Simulation summary

DFT (r2SCAN) run on NbMoAs2S4 (P21/c) finished: density = 4.63 g/cm³, energy above competing phases = 36 meV/atom, cohesive energy = 4.49 eV/atom, states at Fermi level = 0.31 per eV per atom